Calculated properties

| formula | space group | case | method | work function φ [eV] | lab value |
|---|---|---|---|---|---|
| CoNi3Si8 | Pm-3m | (100) surface, ending in half a plane of Ni over 4 Si | r²SCAN | 4.64 | - |
| Ge3Sc5(0001) surface | P63/mcm, hexagonal | outermost layer half a plane of Sc, subsurface Sc3Ge3 | r²SCAN | 2.63 | - |
| CoFe3(101) surface | I4/mmm, tetragonal | outermost layer half a plane of Fe, subsurface Fe, Fe, Fe and Co | r²SCAN | 4.06 | - |
| Al3Hf2Ir2NiSc(010) surface | Amm2, orthorhombic | outermost layer half a plane of Al, subsurface ScNiAl | r²SCAN | 4.02 | - |
| Si4Ti5(001) surface | P41212, tetragonal | outermost layer half a plane of Ti, subsurface Ti and Si | r²SCAN | 3.89 | - |
| AuInZr(311) surface | F-43m, cubic | outermost layer Au, subsurface Zr | r²SCAN | 3.57 | - |
| Ge2LaPd(131) surface | Cmcm, orthorhombic | outermost layer Pd, subsurface Ge | r²SCAN | 3.85 | - |
| B6Yb(110) surface | Pm-3m, cubic | outermost layer 2 B, subsurface 2 B | r²SCAN | 5.36 | B6Yb (Pm-3m): work function 3.13 eV (Richardson constant 2.5 A/cm2K2) |
| CoPTa4(110) surface | P4/mcc, tetragonal | outermost layer Ta, subsurface CoP | r²SCAN | 3.62 | - |
| 4H hexagonal perovskite BaO3Rh(10-11) surface | - | outermost layer BaO2 (out of BaO3), subsurface Ba | r²SCAN | 3.48 | - |
| Y7In3N2 | Cmmm | (110) surface, ending in Y over YN, Y and YN | r²SCAN | 3.04 | - |
| B5Y2(001) surface | P21/c, monoclinic | outermost layer half a plane of Y, subsurface B, Y, B, B, 2 B, 2 B, B, B, Y, B and 2 Y | r²SCAN | 2.74 | - |
| Co2Pt3 | I4/mmm | (001) surface, ending in Pt over Co | r²SCAN | 5.17 | - |
| Mg4P6Rh7(111) surface | Im-3m, cubic | outermost layer Rh, subsurface 3 P | r²SCAN | 4.39 | - |
| InPd5Se(100) surface | P4/mmm, tetragonal | outermost layer Pd2In, subsurface Pd3Se | r²SCAN | 4.22 | - |
| NScZr3(110) surface | Pm-3m, cubic | outermost layer half a plane of ScZrN, subsurface 2 Zr | r²SCAN | 3.30 | - |
| La2Rh6B | Fm-3m | (100) surface, ending in La2Rh2 over Rh4B | r²SCAN | 2.98 | - |
| Hf3Si4Ti(001) surface | Pm, monoclinic | outermost layer half a plane of Si, subsurface Hf, Hf, Si and Si | r²SCAN | 4.41 | - |
| CMnY2Zn(001) surface | P4/mmm, tetragonal | outermost layer Y2C, subsurface MnZn | r²SCAN | 3.05 | - |
| Fe3O4(011) surface | Imma, orthorhombic | outermost layer half a plane of Fe, subsurface Fe and 4 O | r²SCAN | 4.22 | Fe3O4 (magnetite, Fd-3m): work function 5.2 eV (approximate value) |
| Ba(100) surface | Im-3m, cubic | outermost layer Ba, subsurface Ba | r²SCAN | 2.30 | Ba (Im-3m): work function 2.5 eV (approximate value, photoelectric) |
| YCr4C4 | I4/m | (110) surface, ending in Y over C | r²SCAN | 2.79 | - |
| Sn3Zr5(0001) surface | P63/mcm, hexagonal | outermost layer 2 Zr, subsurface Zr3Sn3 | r²SCAN | 2.86 | - |
| BaSr15(001) surface | P4/mmm, tetragonal | outermost layer BaSr, subsurface 2 Sr | r²SCAN | 2.54 | - |
| As2PRu3Sc3(11-21) surface | P-62m, hexagonal | outermost layer RuP, subsurface Sc | r²SCAN | 4.15 | - |
| MnP4Si4(010) surface | P1, triclinic | outermost layer Si, subsurface P | r²SCAN | 4.68 | - |
| FeSi-type OsSi(111) surface | - | outermost layer half a plane of Os, subsurface Si | r²SCAN | 5.05 | - |
| CoSnTm(001) surface | Pnma, orthorhombic | outermost layer Tm, subsurface Sn | r²SCAN | 2.45 | - |
| La5Sn3(10-10) surface | P63/mcm, hexagonal | outermost layer La, subsurface La and Sn | r²SCAN | 2.76 | - |
| Al30Mg23(0001) surface | R-3, rhombohedral | outermost layer 3 Al, subsurface Mg | r²SCAN | 3.95 | - |
| IrLa4O7(30-2) surface | C2/m, monoclinic | outermost layer 2 O (out of La2IrO7), subsurface La, La2IrO5 (out of La2IrO7) and La | r²SCAN | 3.12 | - |
| La5Pt2(110) surface | C2/c, monoclinic | outermost layer La, subsurface LaPt | r²SCAN | 2.67 | - |